Simulation summary

1. O4 Ru1 W1 (#65): GGA-PBEsol (remark: without LO-TO splitting) highest zone-center phonon frequency 775 cm⁻¹
2. Hf1 N2 Ti1 (#129): PET-OMAD-S (machine-learned potential) (remark: without LO-TO splitting) highest zone-center phonon frequency 625 cm⁻¹
3. C2 Ta1 Y1 (#166): PET-OMAD-S (machine-learned potential) (remark: without LO-TO splitting) highest zone-center phonon frequency 666 cm⁻¹
4. Co1 Pt1 (#12): GGA-PBEsol (remark: without LO-TO splitting) highest zone-center phonon frequency 240 cm⁻¹
5. Ni1 Pt1 Te2 (#160): MACE-MPA-0 (machine-learned potential) (remark: without LO-TO splitting) highest zone-center phonon frequency 199 cm⁻¹
6. Co3 Mn1 (#47): GGA-PBE (remark: without LO-TO splitting) highest zone-center phonon frequency 247 cm⁻¹
7. Ni1 Pt1 Zr2 (#38): GGA-PBEsol (remark: without LO-TO splitting) highest zone-center phonon frequency 198 cm⁻¹
8. Cd1 Hg2 S1 Te2 (#156): PET-MAD-S 1.6 (machine-learned potential) (remark: without LO-TO splitting) highest zone-center phonon frequency 236 cm⁻¹
9. Ag2SnTe3 (Imm2): SevenNet-0 (machine-learned potential) (remark: without LO-TO splitting) highest zone-center phonon frequency 165 cm⁻¹
10. Al1 Cu2 Ni1 (#216): EAM (force field) (remark: without LO-TO splitting) highest zone-center phonon frequency 278 cm⁻¹
11. Fe1 Ni2 Pt2 (#166): EAM (force field) (remark: without LO-TO splitting) highest zone-center phonon frequency 284 cm⁻¹
12. Ir1 O4 W1 (#65): GGA-PBEsol (remark: without LO-TO splitting) highest zone-center phonon frequency 753 cm⁻¹
13. Be3 S2 Te2 Zn1 (#160): PET-OMat-S+D3(BJ) (machine-learned potential) (remark: without LO-TO splitting) highest zone-center phonon frequency 619 cm⁻¹
14. As1 I1 Mg2 (#160): PET-OMAD-S (machine-learned potential) (remark: without LO-TO splitting) highest zone-center phonon frequency 341 cm⁻¹
15. CdZn4S4Te (R3m): MACE-MPA-0 (machine-learned potential) (remark: without LO-TO splitting) highest zone-center phonon frequency 303 cm⁻¹
16. IrPt4 (I4/m): MACE-MPA-0 (machine-learned potential) (remark: without LO-TO splitting) highest zone-center phonon frequency 161 cm⁻¹
17. ScInO3 (R-3): DFT-LDA (remark: without LO-TO splitting) highest zone-center phonon frequency 634 cm⁻¹
18. Al4 Mo1 Ru1 (#65): GGA-PBE (remark: without LO-TO splitting) highest zone-center phonon frequency 356 cm⁻¹
19. C1 Hf4 N1 (#65): PET-OMat-S (machine-learned potential) (remark: without LO-TO splitting) highest zone-center phonon frequency 577 cm⁻¹
20. Cd4 S1 Se1 Te2 (#8): GGA-PBEsol (remark: without LO-TO splitting) highest zone-center phonon frequency 262 cm⁻¹
21. Mo2 Re1 (#69): PET-OMat-S (machine-learned potential) (remark: without LO-TO splitting) highest zone-center phonon frequency 227 cm⁻¹
22. Hg5 Se2 Te3 (#44): Stillinger-Weber (force field) (remark: without LO-TO splitting) highest zone-center phonon frequency 205 cm⁻¹
23. In1 N3 Sc1 Y1 (#107): GGA-PBE (remark: without LO-TO splitting) highest zone-center phonon frequency 561 cm⁻¹
24. Ni2 Pd4 Si3 (#38): MACE-MPA-0 (machine-learned potential) (remark: without LO-TO splitting) highest zone-center phonon frequency 368 cm⁻¹